At the LDA level, BeCd3Te4 (#160) shows a calculated Eg (direct) of 0.729 eV. At the HSE06 level, MnCo2Al4 (#166) (remark: not the ground state) shows a bulk modulus of 137 GPa. According to r2SCAN+D3(BJ), Bi3GaSe6 (R3m) (remark: without LO-TO splitting) has a maximum zone-center phonon frequency (no LO-TO splitting) of 208 cm-1. According to HSE06, 15R-ZnS (-3% uniaxial strain along [1-100]) has a calculated Eg (direct) of 3.349 eV. In experiments on unstrained ZnS (sphalerite, F-43m), the band gap is 3.7 eV (0 K). According to PET-MAD-S 1.6 (machine-learned potential), In7As2Bi5 (#160) has a c44 of 17.41 GPa, a ν (Hill average) of 0.291, an isotropic aggregate VP of 3.112 km s⁻¹, a transverse wave speed cT in a polycrystalline solid of 1.689 km s⁻¹ and a Debye temperature from elastic constants of 170.9 K. According to PBEsol, BaSrFeTaO6 (#216) (remark: not the ground state) has a mean atomic volume of 12.8 Å³ per atom. At the HLE16 level, LiCu2VSe2S2 (#3) shows a calculated band gap of 0.83 eV. According to HSE06, NiAu2Sn2 (P-6m2) has a bulk modulus of 109 GPa. At the HSE06+BSE level, BaSO4 (I41/amd) shows a lowest direct exciton binding energy of 1.083 eV and an index of refraction n at a wavelength of 589 nm accounting for electron-hole attraction of 1.714. In the lab, BaSO4 (barite, Pnma) shows a refractive index of 1.637 (at 589 nm, mean index). At the evGW0@r2SCAN level, ordered Mg0.5Zn0.5S (#122) shows a calculated band gap of 4.65 eV. At the vdW-DF2 level, GaAlSe2 (P-6m2) (on the lattice of GaAlTe2) (remark: without LO-TO splitting) shows a maximum zone-center phonon frequency (no LO-TO splitting) of 373 cm-1. At the SevenNet-l3i5 (machine-learned potential) level, Ba2LaO3F (#129) (remark: without LO-TO splitting) shows a maximum zone-center phonon frequency (no LO-TO splitting) of 517 cm-1. At the HSE06 level, Pd3FeZn2 (#123) shows a max. atomic spin moment ms of 3.535 Bohr magnetons. According to r2SCAN+D3(BJ), HfZrTiS6 (Cm) has an average distance d_avg from S to the 3 nearest atoms of 2.509 Å. At the TASK level, Sr2Zn2OSe2F2 (#139) (on the lattice of Ba2Zn2OSe2F2) shows a calculated Eg (direct) of 3.674 eV. At the HSE06 level, SrAl2O4 (#227) shows an electron band mass of 0.35 m0.